DFT (r2SCAN) predicts that Mg2IrPt (space group P4/mmm, no. 123) has an elastic modulus c11 of 189 GPa, an elastic modulus c12 of 131 GPa, an elastic modulus c13 of 117 GPa, an elastic modulus c33 of 216 GPa, an elastic modulus c44 of 96.4 GPa and an elastic modulus c66 of 98.3 GPa. hybrid DFT (HSE06) gives bilayer lanthanum nickelate (space group I4/mmm, no. 139) a theoretical energy band gap of 0.00 eV. DFT (r2SCAN) gives YCu5 (space group F-43m, no. 216) an unscreened Drude plasma energy of 3.61 eV, a lowest plasmon frequency of 9.78 eV, a −Re(ε)/Im(ε) at a wavelength of 633 nm of 0.16, an α_s (opaque sample) of 36 %, a luminous transmittance of a 10 nm thick film of 24 % and an absorptive part ε_2 of the interband dielectric function averaged from 800 to 2500 nm of 37. DFT (r2SCAN) predicts that Sc2Pt3Al (space group R-3m, no. 166) has a scandium 3d density of states at the Fermi energy per eV per scandium atom of 0.62, a platinum 5d density of states at the Fermi energy per eV per platinum atom of 0.17 and an aluminum 3p density of states at the Fermi energy per eV per aluminum atom of 0.50. DFT (r2SCAN) predicts that Co4GeAs3 (space group Pm, no. 6) has an elastic modulus c11 of 289 GPa, an elastic modulus c12 of 146 GPa, an elastic modulus c13 of 108 GPa, an elastic modulus c22 of 268 GPa, an elastic modulus c23 of 112 GPa and an elastic modulus c33 of 255 GPa. DFT (r2SCAN) gives LiPaVO5 (space group C2/c, no. 15) a valence band edge splitting ΔE_v between spin channels of 3.21 eV and a spin splitting between the conduction band edges of 0.51 eV. DFT (r2SCAN) predicts that Sc3RuIn (space group Fmmm) has an occupation n_3d per Sc atom of 1.8, a DOS-weighted average of E − E_F over occupied Sc 3d states of -1.78 eV, an occupation n_4d per Ru atom of 7.6, a DOS-weighted average of E − E_F over occupied Ru 4d states of -2.32 eV, an occupation n_5s per In atom of 1.2 and a DOS-weighted average of E − E_F over occupied In 5s states of -5.98 eV. hybrid DFT (HSE06) predicts that SrGa4O7 (space group Pmn21) has a theoretical smallest direct band-gap energy E_g,dir of 4.45 eV and a theoretical band-gap energy (incl. SOC) of 4.45 eV. r2SCAN+rVV10 predicts that MgGaAlTe2Se2 (space group P1) has a band gap pressure coefficient of -48.2 meV/GPa, a theoretical band-gap deformation potential dE_g/d ln V of 1.68 eV and a bulk modulus of 34.9 GPa. DFT (r2SCAN) gives Ba8In2Sn (space group Immm, no. 71) a saturation magnetisation μ_0M_s of 0.036 T and a spin polarization P at the Fermi energy of 32 %. hybrid DFT (HSE06) gives SrAg2AsS4 (space group I222) a max. abs. magnetic moment per S atom (within atomic spheres) of 0.14 μB. r2SCAN+rVV10 gives NaCeAgSe3 (space group P2_1/m, no. 11) a density-of-states mass of conduction electrons of 31 m0, a N_c at 300 K of 4.3e+21 per cm³, a spacing of the two lowest CBs of 0.00 eV, an effective mass (holes) of 0.98 m0, a m_dh* of 2.1 m0 and an effective density of states for holes at T = 300 K of 7.8e+19 per cm³.